Compound, Symmetry, Theory, Result
W₃Ti₂TaC₃, "P3m1, no. 156", PET-OMat-S (machine-learned potential), Hill-averaged shear modulus GH 110.6 GPa; Hill-averaged Young's modulus 286.3 GPa; elastic stiffness c11 422.6 GPa; elastic stiffness c12 120.7 GPa; elastic stiffness c13 147.8 GPa; elastic stiffness c33 411.4 GPa
K2HfRuO6, Fm-3m, SevenNet-0 (machine-learned potential), Hill-averaged shear modulus GH 87.80 GPa; Hill-averaged Young's modulus 226.3 GPa; elastic stiffness c11 329.2 GPa; elastic stiffness c12 103.3 GPa; elastic stiffness c44 74.12 GPa; νH 0.289
NiTaSi₄, "R3̄m, no. 166", PET-OMat-S (machine-learned potential), Hill-averaged shear modulus GH 63.23 GPa; Hill-averaged Young's modulus 164.6 GPa; elastic stiffness c11 197.0 GPa; elastic stiffness c12 105.7 GPa; elastic stiffness c13 91.72 GPa; elastic stiffness c33 281.0 GPa
Pt2Ge2TeS, P21, PET-MAD-S 1.6 (machine-learned potential), "Hill-averaged shear modulus GH 68.93 GPa; Hill-averaged Young's modulus 174.9 GPa; largest normal-mode wavenumber at the simulation cell's Brillouin-zone center 298.9 cm^-1; energy of mixing ΔE_mix (reference states: PtGeTe and PtGeS, both in space group P213) 53.84 meV atom⁻¹; νH 0.269; aggregate compressional wave velocity VP 4.656 km/s"
BiBa₄Te₂I, "I4/mmm, no. 139", PET-OMAD-S (machine-learned potential), Hill-averaged shear modulus GH 13.56 GPa; Hill-averaged Young's modulus 34.67 GPa; elastic stiffness c11 67.30 GPa; elastic stiffness c12 8.00 GPa; elastic stiffness c13 7.60 GPa; elastic stiffness c33 54.97 GPa
ordered CdGeAs₁.₅P₀.₅, "C2, no. 5", PET-MAD-S 1.6 (machine-learned potential), "Hill-averaged shear modulus GH 30.04 GPa; Hill-averaged Young's modulus 77.88 GPa; largest normal-mode wavenumber at the simulation cell's Brillouin-zone center 346.0 cm^-1; energy of mixing ΔE_mix (reference states: CdGeP₂ and CdGeAs₂, both in space group I4̄2d) 1.907 meV atom⁻¹; νH 0.296; aggregate compressional wave velocity VP 4.425 km/s"
RhIrHfMg, "F4̄3m, no. 216", SevenNet-l3i5 (machine-learned potential), Hill-averaged shear modulus GH 42.97 GPa; Hill-averaged Young's modulus 119.0 GPa; elastic stiffness c11 199.3 GPa; elastic stiffness c12 158.1 GPa; elastic stiffness c44 69.95 GPa; νH 0.385
InBiO₃, "R3c, no. 161", PET-OMAD-S (machine-learned potential), Hill-averaged shear modulus GH 34.41 GPa; Hill-averaged Young's modulus 92.56 GPa; elastic stiffness c11 182.9 GPa; elastic stiffness c12 120.1 GPa; elastic stiffness c13 59.54 GPa; elastic stiffness c33 111.5 GPa
Mg₃Rb₂SiAs₄, "C222, no. 21", PET-OMat-S (machine-learned potential), Hill-averaged shear modulus GH 14.13 GPa; Hill-averaged Young's modulus 34.96 GPa; νH 0.237; aggregate compressional wave velocity VP 3.471 km/s; polycrystalline shear wave velocity 2.039 km/s; Debye temperature (elastic) 221.8 K
ordered In₀.₄Ga₀.₆As₀.₈P₀.₂, "Cm, no. 8", MACE-MPA-0 (machine-learned potential), "Hill-averaged shear modulus GH 27.53 GPa; Hill-averaged Young's modulus 71.49 GPa; largest normal-mode wavenumber at the simulation cell's Brillouin-zone center 325.9 cm^-1; energy of mixing ΔE_mix (reference states: Ga₅As₄P and In₅As₄P, both in space group Imm2) 19.85 meV atom⁻¹; νH 0.299; calculated Vickers hardness (empirical relation) 4.156 GPa"
Mg₂Sr₂BaAs₄, "C2/m, no. 12", DFT (PBEsol), "Hill-averaged shear modulus GH 29.31 GPa; Hill-averaged Young's modulus 72.43 GPa; largest normal-mode wavenumber at the simulation cell's Brillouin-zone center 278.6 cm^-1; energy of mixing ΔE_mix (reference states: Ba₃Mg₂As₄ and Sr₃Mg₂As₄, both in space group C2/m) 18.93 meV atom⁻¹; νH 0.236; aggregate compressional wave velocity VP 4.322 km/s"
Sc₂CdO₄, "Fd3̄m, no. 227", MACE-MPA-0+D3(BJ) (machine-learned potential), Hill-averaged shear modulus GH 50.91 GPa; Hill-averaged Young's modulus 136.6 GPa; elastic stiffness c11 182.1 GPa; elastic stiffness c12 125.0 GPa; elastic stiffness c44 74.92 GPa; largest normal-mode wavenumber at the simulation cell's Brillouin-zone center 622.4 cm^-1
Ag₂KPO₃S, "Cm, no. 8", SevenNet-l3i5 (machine-learned potential), Hill-averaged shear modulus GH 12.49 GPa; Hill-averaged Young's modulus 33.56 GPa; νH 0.343; aggregate compressional wave velocity VP 3.433 km/s; polycrystalline shear wave velocity 1.677 km/s; Debye temperature (elastic) 217.7 K
Al₄GeSb₂Te, "I4̄2m, no. 121", HISS+SOC, Hill-averaged shear modulus GH 34.99 GPa; Hill-averaged Young's modulus 87.68 GPa; elastic stiffness c11 91.57 GPa; elastic stiffness c12 42.79 GPa; elastic stiffness c13 42.47 GPa; elastic stiffness c33 93.48 GPa
ZnCuY, "C2/m, no. 12", MACE-MPA-0 (machine-learned potential), Hill-averaged shear modulus GH 22.71 GPa; Hill-averaged Young's modulus 61.30 GPa; νH 0.350; aggregate compressional wave velocity VP 3.947 km/s; polycrystalline shear wave velocity 1.896 km/s; Debye temperature (elastic) 237.5 K
ordered InP₀.₅Sb₀.₅, "R3m, no. 160", DFT-LDA, Hill-averaged shear modulus GH 25.14 GPa; Hill-averaged Young's modulus 65.50 GPa; elastic stiffness c11 92.13 GPa; elastic stiffness c12 39.82 GPa; elastic stiffness c13 32.53 GPa; elastic stiffness c33 104.3 GPa